DFT results

Calculations on In2O3 (Ia-3) with Hf on 3.12% of the In sites (9.5×10²⁰ cm⁻³) (periodic array of neutral dopants, site beside 6 O, at the undoped r2SCAN lattice, site symmetry 2, no spin-orbit coupling) with DFT (r2SCAN) (remark: not checked against measurements; another form is close in energy, and other methods may prefer it) yield a number of free electrons per dopant atom of 1. With DFT (r2SCAN), we obtain for an interstitial Cu atom in cubic W (Pm-3n) a QTAIM atomic charge q(Cu) of -0.80 e, a local magnetic moment on Cu of 0.0 μB, a V_rel of 15.9 Å3 and a shortest copper-tungsten distance of 2.23 Å.